Task: estimate the r²SCAN result for Mg3AgAl3Ge2 [P-62m].
Answer: volume 18.1 Å³ per atom

Task: estimate the r2SCAN+rVV10 result for PdInBi3 [C2/m].
Answer: plasma frequency 4.23 eV, rms Fermi velocity 7.22 ×10⁵ m/s, resistivity times mean free path 21.3 ×10⁻¹⁶ Ω m², lowest plasma frequency 3.49 eV, highest plasma frequency 5.23 eV and resistivity times mean free path along best axis 15.1 ×10⁻¹⁶ Ω m²

Q: What does r2SCAN+rVV10 give for Cs3TaTe2S2 [#42]?
A: The formation energy is -1.26 eV per atom.

Q: What does r2SCAN+U give for Ac2MoSbO8 [#2]?
A: The formation energy is -2.70 eV per atom.

Q: What does r²SCAN give for Ca4Cu2Ga3 [#12]?
A: The colour CIELAB (L*) is 83, the colour CIELAB (a*) is -1, the colour CIELAB (b*) is 11 and the colour CIELAB (C*) is 11.

Q: What does r2SCAN+U give for Ca2CrMoO6 [P21/c]?
A: The field gradient Vzz (Ca) is -2.53 ×10²¹ V/m², the field gradient's asymmetry (Ca) is 0.35, the quadrupole coupling size (Ca) is 2.49 MHz, the highest NQR line (Ca) is 0.527 MHz, the field gradient Vzz (Cr) is 3.30 ×10²¹ V/m² and the field gradient's asymmetry (Cr) is 0.15.

Task: estimate the r²SCAN result for K3Ag2Zr4F23 [P21/c].
Answer: electron mass (along b) 38 m_e and electron mass (at 11° from the normal to the bc plane) 49 m_e

Q: What does r²SCAN give for NiRh2Cu [#99]?
A: The states at the Fermi level per eV per atom of its element (Ni 3d) is 0.93, the states at the Fermi level per eV per atom of its element (Rh 4d) is 1.37 and the states at the Fermi level per eV per atom of its element (Cu 3d) is 0.28.

Q: What does r2SCAN+U give for TaVF6 [#166]?
A: The effective density of valence states at 300 K is 1.9e+21 per cm³ and the distance to the valence top of the other spin is 1.04 eV.

Q: What does r²SCAN give for Mg3Pd4 [#148]?
A: The unscreened plasma energy of free electrons is 4.76 eV, the least unscreened plasma energy over polarisations is 4.20 eV, the lowest plasmon is 14.08 eV, the plasmonic quality −ε1/ε2 at 633 nm is 0.73, the sunlight absorbed by an opaque piece is 31 % and the daylight through a 10 nm film is 34 %.

Q: What does r2SCAN+rVV10 give for AgAsSe3F6 [C2/m]?
A: The formation energy is -1.57 eV per atom.

Q: What does r²SCAN give for VFeIrZn [#216]?
A: The formation energy is -0.27 eV per atom.

Q: What does r²SCAN give for BaCaCuSi3 [#69]?
A: The sunlight absorbed by an opaque piece is 58 %, the daylight through a 10 nm film is 33 %, the width of hyperbolic range is 0.00 eV and the mean interband ε2 from 800 to 2500 nm is 14.

Q: What does HSE give for AgMnPO4 [P-1]?
A: The theoretical least direct gap is 3.32 eV.

Task: estimate the r²SCAN result for SrY3In4 [#123] (remark: metallic, and in good metals electrons carry most of the heat).
Answer: bulk over shear modulus 2.13, longitudinal sound speed 3.77 km/s, transverse sound speed 2.03 km/s, mean sound speed 2.26 km/s, Debye temperature 222 K and minimum lattice thermal conductivity 0.47 W/(m K)

Task: estimate the r²SCAN result for KTaSiS5 [#2].
Answer: bulk modulus 21 GPa

Q: What does r²SCAN give for Ti6ZnSb [#200]?
A: The electrons per atom (filled shells, Sb 5p) is 3.8 and the band centre from the Fermi level (filled shells, Sb 5p) is -4.17 eV.

Task: estimate the HSE result for GdCoH3 [#63].
Answer: theoretical least direct gap 0.82 eV

Task: estimate the r²SCAN result for YSc(AsO4)2 [#119].
Answer: formation energy -2.53 eV per atom

Q: What does r²SCAN give for Ag4TeO5 [C2/c]?
A: The nearest neighbours (Te–O) is 1.90 Å and the nearest neighbours (Ag–O) is 2.17 Å.

Q: What does r²SCAN give for MgFe6Ga6 [#71]?
A: The mean Bader charge (Mg) is 1.63 e, the mean Bader charge (Fe) is -0.08 e and the mean Bader charge (Ga) is -0.19 e.

Q: What does r²SCAN give for Y2ZrCo9 [#166]?
A: The volume is 14.2 Å³ per atom.

Q: What does r2SCAN+rVV10 give for RbCdScCl6 [#163]?
A: The nearest neighbours (Sc–Cl) is 2.50 Å, the nearest neighbours (Cd–Cl) is 2.63 Å and the nearest neighbours (Rb–Cl) is 3.23 Å.

Task: estimate the r²SCAN result for Tl2RhF5 [#15].
Answer: hole mass (at 13° from the normal to the ab plane) 2.0 m_e, hole mass (at 13° from a) 3.4 m_e and hole mass (along b) 7.1 m_e

Task: estimate the r²SCAN result for Mg5Ag4 [#193].
Answer: unscreened plasma energy of free electrons 5.42 eV, least unscreened plasma energy over polarisations 5.34 eV, lowest plasmon 8.72 eV, plasmonic quality −ε1/ε2 at 633 nm 1.7, sunlight absorbed by an opaque piece 18 % and daylight through a 10 nm film 24 %

Q: What does r²SCAN give for AgV2F11 [#140]?
A: The formation energy is -2.69 eV per atom.

Q: What does r2SCAN+rVV10 give for C12H9O3PSe [#161]?
A: The electron density of states mass is 6.6 m_e, the effective density of conduction states at 300 K is 4.3e+20 per cm³, the distance to the next conduction band is 0.01 eV, the hole mass is 6.3 m_e, the hole density of states mass is 16 m_e and the effective density of valence states at 300 K is 1.6e+21 per cm³.

Task: estimate the r²SCAN result for Ca4InGa2 [R-3m].
Answer: colour CIELAB (L*) 82, colour CIELAB (a*) 1, colour CIELAB (b*) 2 and colour CIELAB (C*) 2

Q: What does r²SCAN give for La2Ag3Sn2 [#12]?
A: The absorption of a small sphere in water (400 to 700 nm) is 17 μm²/μm³ and the absorption of a small sphere in water (700 to 1350 nm) is 6.1 μm²/μm³.

Q: What does r²SCAN give for Ca6Zn5Ge [#65]?
A: The unscreened plasma energy of free electrons is 4.20 eV, the least unscreened plasma energy over polarisations is 3.73 eV, the lowest plasmon is 11.94 eV, the plasmonic quality −ε1/ε2 at 633 nm is 0.68, the sunlight absorbed by an opaque piece is 33 % and the daylight through a 10 nm film is 39 %.

Task: estimate the r2SCAN+rVV10 shifted to the HSE06 gap result for CsBa2YBr8 [#10].
Answer: refractive index at 589 nm (at 21° from c) 1.81, refractive index at 589 nm (at 37° from a) 1.82 and refractive index at 589 nm (along b) 1.84

Task: estimate the r2SCAN+rVV10 result for Ba3SrLa2Te6 [#12].
Answer: states at the Fermi level per eV per atom of its element (Ba 5d) 0.53, states at the Fermi level per eV per atom of its element (Sr 4d) 0.31, states at the Fermi level per eV per atom of its element (La 5d) 1.00, states at the Fermi level per eV per atom of its element (La 4f) 0.16, states at the Fermi level per eV per atom of its element (Te 5s) 0.002 and states at the Fermi level per eV per atom of its element (Te 5p) 0.047